Simulation summary

A Zn-on-Ga antisite neighboring an O vacancy in monoclinic InGaZnO<sub>4</sub> (IGZO) (space group P2/m) (Ga and Zn ordered in rows, charge -1, on the O site with 2 Ga at 1.88 to 2.15 Å and 2 Zn at 1.97 Å, atom: O with 1 Ga at 1.86 Å and 3 Zn at 1.95 to 2.20 Å, 2.1 Å from the defect) was studied in PBEsol ΔSCF on r2SCAN geometries (remark: such values missed their lab check), where its oxygen 1s core-electron binding energy minus its value at the same site in the defect-free lattice equals -0.85 eV and its O 1s binding energy minus its site-averaged value in the defect-free lattice equals -0.59 eV.
Within r2SCAN+rVV10, the reaction SiF4(g) → SiF3* + F* (dissociative adsorption; SiF3 goes to the C atom and F to the Si atom) at two bonded surface atoms (bare Si and bare C) on otherwise H-covered 4H-SiC(11-20) (1.07 nm² cell) is found to have a difference in zero-point energy between the transition state and the adsorbed state of 0.01 eV, a ZPE correction to the transition state energy, referenced to the separated reactants of 0.03 eV, a ΔZPE_ads before reaction of 0.02 eV and a ΔZPE of reaction (separated reactants → product) of 0.07 eV.
the reaction Al(C2H5)(EtCp)* → Al(EtCp)* + C2H5* on Al/Ir-terminated IrAl(110) was studied in RPBE//rev-vdW-DF2 (remark: this method puts whole depositions too far uphill), where its reaction energy for separately adsorbed reactants and products equals -0.32 eV.
The etch step (*Si)2(*SiH)Si(OH) + H2O(g) → (*Si)2Si(OH)2 + *SiH2 (H2O breaking the Si-Si dimer bond) on (2×1) Si(100) with H on every dimer atom, one each (surface unit cell of 1.18 nm²) was studied in rev-vdW-DF2//r2SCAN+rVV10 (remark: r2SCAN+rVV10 missed its lab check on barriers), where its intrinsic barrier from the adsorbed state equals 1.29 eV, its energy of the TS referenced to the separated reactants equals 0.88 eV and its reverse reaction barrier equals 1.88 eV.
Within r2SCAN on HSE06 geometries, La on Zr's site in monoclinic ZrO2 (space group P21/c) (charge +1, spin 1, about C1 symmetry, nucleus: Zr with 7 O at 2.03 to 2.45 Å, 2.06 Å from the atom with the most spin) (remark: a lower, rearranged state exists; the isotropic part is numerically unsure by about 3 MHz; the isotropic part lacks core polarization; in a test radical the isotropic part was over 25% off the all-electron value) is found to have an isotropic ⁹¹Zr HFCC of 5.81 MHz.
Within r²SCAN, Pd at the Cu/TiN coincidence phase boundary with (111) planes facing each other and N-terminated TiN (most favorable segregation site, 1 solute per 0.66 nm², supercell with 4:3 surface cells, rotation angle 30°, in-plane strains in TiN of -2.4% and -2.4%) (remark: an idealized interface, with no sites tried inside the TiN) is found to have a minimum Pd-Cu distance from the solute of 2.56 angstrom, a Bader charge on the Pd solute atom of -0.41 e, a local magnetic moment of the Pd solute from Hirshfeld analysis of 0.00 Bohr magnetons and a volume of the Voronoi polyhedron around the Pd solute of 12.1 Å^3.
a single W atom adsorbed on Ru(0001) was studied in r2SCAN+rVV10, where its shortest adatom–Ru bond length at the saddle point of the hop with the lowest activation energy equals 2.26 angstrom, its height above the topmost atom of the clean surface at the saddle point of the lowest-barrier hop equals 1.71 angstrom, its QTAIM (Bader) charge at the saddle point of the lowest-barrier hop equals 0.47 e and its abs(m<sub>s</sub>) of the adatom from Hirshfeld partitioning, saddle point of the lowest-barrier hop equals 0.00 Bohr magnetons.
An O atom (bonded to 2 In, 1 Ga and 1 Zn; 2.77 Å from the defect) at an O vacancy holding one H (charge -1; as H on metal; the missing O was bonded to 2 In and 2 Zn; nearest metals In at 1.3 Å, In at 1.7 Å, In at 2.8 Å, Zn at 3.8 Å and Ga at 3.8 Å) in amorphous InGaZnO_x (In/Ga/Zn molar ratio 3/1/2) was studied in HSE06 on r2SCAN geometries (remark: such values missed their lab check; a learned potential made the glass; metals trap two of the electrons, and in HSE06 such forms are almost never as stable as charge +1), where its ¹⁷O QCC (C_Q) equals 1.42 MHz.
Within GGA-PBEsol, polar orthorhombic (Pca21) ZrO2 with La on 6.25% of the cation sites and Nb on 6.25% of the cation sites ((001) film at 0% biaxial strain, one quasi-random Zr28La2Nb2O64 cell) (remark: not checked against measurements) is found to have a lattice constant a of 5.278 angstrom, a lattice parameter b of 5.086 angstrom and a lattice parameter c of 5.105 angstrom.
Within scalar-relativistic r2SCAN, an isolated pair of neutral Ar and Ta atoms (lowest electronic state found) is found to have a highest occupied molecular orbital energy at a separation of 3.5 Å of -4.57 eV.
A Ga atom (neighbours O at 1.79, 1.84, 1.86 and 1.94 Å; nearest metal Ga at 2.83 Å; 4.41 Å from the defect) at an O vacancy (charge +1; the missing O was bonded to 2 In and 2 Ga; nearest metals Ga at 1.7 Å, In at 2.0 Å, In at 2.4 Å, Ga at 2.5 Å and Ga at 3.4 Å) in amorphous indium gallium oxide with an atomic In:Ga ratio of 1:2 was studied in LAK on r2SCAN geometries (remark: a learned potential made the glass; this form is never the stable one in HSE06), where its s contribution to the local spin moment in the PAW sphere equals 0.003 electrons, its p-projected spin density integrated over the atomic PAW sphere equals 0.003 electrons and its on-site d spin population (PAW sphere) equals 0.000 electrons.
wurtzite Al<sub>0.75</sub>Sc<sub>0.25</sub>N doped with Hf (12.5% of cation sites), charge-compensated by cation vacancies (4.17% of cation sites) (0 GPa, Al<sub>28</sub>Sc<sub>12</sub>Hf<sub>6</sub>N<sub>48</sub> quasirandom supercell, single configuration, one polar domain) was studied in r²SCAN (remark: not checked against measurements), where its C11 equals 285 GPa, its C12 equals 156 GPa, its C13 equals 123 GPa, its C33 equals 194 GPa and its C44 equals 111 GPa.
an isolated neutral H–Se atom pair (interaction energy as a fraction of the bare internuclear repulsion, lowest state identified) was studied in scalar-relativistic r2SCAN (remark: not checked against measurements), where its screening function χ at an internuclear separation of 0.6 Å equals 0.0577, its screening function χ at an internuclear separation of 0.7 Å equals 0.0384, its screening function χ at an internuclear separation of 0.8 Å equals 0.0235, its screening function χ at an internuclear separation of 0.9 Å equals 0.0124, its screening function χ at an internuclear separation of 1 Å equals 0.00435 and its screening function χ at an internuclear separation of 1.1 Å equals -0.00140.
Within rev-vdW-DF2, adsorbed BH<sub>2</sub>Br on W(110) is found to have a minimum bond length from adsorbed-species boron to surface tungsten of 2.27 angstrom, a minimum bond length from adsorbed-species hydrogen to surface tungsten of 1.97 angstrom, a minimum bond length from adsorbed-species bromine to surface tungsten of 2.69 angstrom, a max. B-H bond length (adsorbate) of 1.29 angstrom and a length of the B–Br bond in the adsorbed state of 2.07 angstrom.
P21/c HfO<sub>2</sub> co-doped with 6.25% Gd and 3.12% Si on the cation sublattice, charge-compensated by vacancies on 1.56% of O sites (0 GPa, Hf<sub>29</sub>Gd<sub>2</sub>SiO<sub>63</sub> quasirandom supercell, single configuration) was studied in r2SCAN+rVV10, where its average transverse effective charge Z*<sub>T</sub> of Gd equals 3.94 e, its average transverse effective charge Z*<sub>T</sub> of Hf equals 5.10 e, its average transverse effective charge Z*<sub>T</sub> of Si equals 3.97 e and its average transverse effective charge Z*<sub>T</sub> of O equals -2.54 e.
Ge (Fd-3m) with As on 0.781% of the Ge sites (3.4×10²⁰ cm⁻³) (periodic array of neutral dopants, at the undoped r2SCAN lattice, no spin-orbit coupling, conduction band edge taken at L) was studied in LAK on r2SCAN geometries (remark: not checked against measurements), where its penetration of the Fermi level into the rigid conduction band of the undoped host filled with as many electrons equals 0.271 eV and its Fermi-level DOS of the undoped crystal in the rigid-band approximation (RBA) at the same electron density n equals 2.1e+21 per eV per cm³.
CH<sub>2</sub>CH<sub>2</sub>CCCHCHC* + O* -> CHCH<sub>2</sub>CCCHCHC* + OH* on Ir (211) was studied in rev-vdW-DF2 (remark: not checked against measurements), where its reaction energy for separately adsorbed reactants and products equals 0.01 eV.
Within ωB97M-V//ωB97X-D3(BJ), gaseous GaBr3 (name: gallium tribromide) is found to have a Br 4p contribution to the orbital from which the electron is removed in vertical ionisation of 99 % and a r<sub>rms</sub> of the orbital vacated on vertical ionisation of 2.1 angstrom.
Within r²SCAN, a substitutional As impurity at the Si site in alpha-quartz silica (space group P3<sub>2</sub>21) (total magnetic moment 0 μB for q = +1 and 1 μB for q = 0) (remark: one charge is never the lowest (negative U); such values missed their lab check) is found to have an E(q = +1, R<sub>eq</sub> of q = 0) − E(q = +1, R<sub>eq</sub> of q = +1) of 2.64 eV, a Huang–Rhys factor on the q = +1 potential energy surface, starting from the q = 0 structure of 79, an effective harmonic phonon energy of the q = +1 potential energy curve in the +1/0 configuration coordinate diagram of 30 meV, an E(q = 0, R<sub>eq</sub> of q = +1) − E(q = 0, R<sub>eq</sub> of q = 0) of 2.31 eV, a Huang–Rhys factor on the q = 0 potential energy surface, starting from the q = +1 structure of 61 and an effective harmonic phonon energy of the q = 0 potential energy curve in the +1/0 configuration coordinate diagram of 34 meV.
one O atom filling a single Sc vacancy 2.6 Å beneath the Al/Sc-terminated (111) facet of Al<sub>3</sub>Sc (oxygen relaxes away from the ideal site) was studied in rev-vdW-DF2 (remark: metastable, as the impurity lies lower away from the site), where its vertical position of O above the clean surface's outermost atoms equals -1.70 angstrom, its O offset from the lattice site equals 2.02 angstrom, its shortest O–Al distance equals 1.85 angstrom, its shortest O–Sc distance equals 2.16 angstrom, its AIM atomic charge q_O equals -1.75 e and its max. host atom displacement equals 0.40 angstrom.
CHCHCHC adsorbed on Pt(111) was studied in rev-vdW-DF2, where its net adsorbate charge (Bader partitioning of the electron density) equals -0.17 e, its work function change upon adsorption at one adsorbate per 1.29 nm² equals -0.59 eV and its highest unscaled harmonic adsorbate frequency ω<sub>max</sub> equals 3047 1/cm.
The O vacancy in monoclinic hafnium oxide (1 × 10²⁰ cm⁻³ defects of charge +2 on four-coordinated oxygen sites, without scattering by free carriers, lattice parameters a < b < c) was studied in PBEsol (partly with r2SCAN force constants) + T-matrix and Boltzmann transport (remark: the same calculation in r2SCAN missed its lab check on dopants that give free carriers; the defect's scattering is probably a little low; the host's anharmonic force constants fit less well than usual; a lower structure may have been missed; this charge state may not be the stable one), where its κ<sub>ph</sub> (∥ a, 300 K) equals 10.5 W m-1 K-1, its κ<sub>L</sub> along b at 300 K equals 11.5 W m-1 K-1 and its phonon thermal conductivity normal to the (001) plane at 300 K equals 9.05 W m-1 K-1.
tetragonal (P42/nmc) ZrO2 with Be on 3.12% of the cation sites and compensating vacancies on 1.56% of the O sites (clamped to the polar phase's (001) plane at +2% biaxial strain, in its own lowest orientation, one quasi-random Zr31BeO63 cell) was studied in r2SCAN+rVV10 (remark: the tetragonal cell is distorted, and is tetragonal only on average), where its average transverse effective charge Z*<sub>T</sub> of Be equals 2.05 e, its average transverse effective charge Z*<sub>T</sub> of Zr equals 5.25 e and its average transverse effective charge Z*<sub>T</sub> of O equals -2.62 e.
the 3-atomic-layer Ta-terminated rock-salt TaN(111) interlayer between two C11b-type MoSi<sub>2</sub>(110) slabs (stack listed bottom to top, 3:7:3 surface unit cells, maximum strain 3.3%, twist between close-packed rows of successive crystals 19° then 19°) was studied in GGA-PBEsol (remark: the same calculation in r2SCAN missed its lab check; an idealized interface), where its work of adhesion of the top MoSi<sub>2</sub> on TaN equals 5.05 J m-2.